Calculated properties

Compound	Symmetry	Theory	Remark	Energy of mixing ΔE_mix (reference states: ZrTe and ZrSe, both in space group Pnma) [meV atom⁻¹]
monoclinic ordered ZrTe0.75Se0.25	Pm, No. 6	DFT (PBEsol)	doubtful: the cell and its end members may not have kept one structure	33.02
orthorhombic ordered ZrTe0.25Se0.75	Pmm2, No. 25	r2SCAN meta-GGA	doubtful: the cell and its end members may not have kept one structure	41.66